At the PBEsol level, a neutral Tl vacancy in Na2LiTlCl6 (space group R3) (40-atom cell, from the pure elements) shows an energy of formation of 5.5 eV.

At the PBEsol level, neutral antisite nickel on the antimony sublattice (site 3 of 3) in Ni3La2MgSb4 (space group P-4m2) (30-atom cell, from the pure elements) shows an energy of formation of 2.0 eV.

According to r²SCAN+SOC, neutral antisite arsenic on the tellurium sublattice in Sc8As3PTe3 (space group R-3m) (30-atom cell, from the pure elements) (remark: doubtful: it includes the strain energy of another functional's geometry) has an energy of formation of -0.3 eV.

At the r²SCAN level, a neutral calcium vacancy in InZnCa (space group Pnma) (24-atom cell, from the pure elements) shows an energy of formation of 2.4 eV.

According to MS0, a neutral yttrium interstitial in AgY4 (space group I4/m) (25-atom cell, Ag-rich) (remark: doubtful: it includes the strain energy of another functional's geometry) has an energy of formation of 2.5 eV.

According to r²SCAN+rVV10, a neutral vanadium vacancy (site 2 of 2) in Ta2WV2C5 (space group R3m) (40-atom cell, from the pure elements) (remark: doubtful: the cells may differ in a second way, such as a distortion that only some of them made, so their differences needn't come from the stated change) has an energy of formation of 4.4 eV.

According to PBEsol, a neutral indium vacancy in InPt2Hf2Sb (space group Fdd2) (24-atom cell, from the pure elements) has an energy of formation of 3.9 eV.

According to PBEsol, a neutral indium vacancy (site 3 of 8) in In8Au5Sb2 (space group Cm) (45-atom cell, from the pure elements) has an energy of formation of 0.6 eV.

According to r²SCAN+SOC, a neutral titanium vacancy (3-fold site) in Ti7As2S2 (space group Imm2) (33-atom cell, from the pure elements) (remark: doubtful: it includes the strain energy of another functional's geometry) has an energy of formation of 2.6 eV.

According to r²SCAN, neutral antisite yttrium on the palladium sublattice (site 4 of 5) in Pd12TaY3 (space group P4/mmm) (32-atom cell, from the pure elements) has an energy of formation of 1.5 eV.

At the PBEsol level, a neutral oxygen vacancy (site 2 of 3) in Zn2CdO3 (space group Cc) (36-atom cell, from the pure elements) shows an energy of formation of 3.3 eV.

According to r²SCAN, neutral antisite indium on the aluminum sublattice (next to 4 Sb) in AlIn2PSb2 (space group P3m1) (48-atom cell, from the pure elements) has an energy of formation of 0.2 eV.